We ran r²SCAN+rVV10 on CsPr2Ag3Te5 (space group #63) (remark: 4f levels left out) and found that its calculated band gap E_g is 1.17 eV. When ScAl2Ge (space group P4/mmm) is calculated with r²SCAN+rVV10, the crystal density is 4.15 g cm⁻³, the energy relative to competing phases is 74 meV/atom, the cohesive energy of the solid is 4.36 eV atom⁻¹ and the N(E_F) is 0.35 per eV per atom. We ran r2SCAN on a (111)-oriented surface of lead hexafluorozirconate (space group #67) and found that its surface energy σ is 0.40 J m⁻². When Li4TiS4 (space group I-42m) is calculated with the study of doping limits (r²SCAN+rVV10, against HSE06's band edges), the CBM energy minus n-type Fermi-level pinning energy is 0.43 eV and the VBM-referenced Fermi energy at the hole-doping limit is 1.39 eV.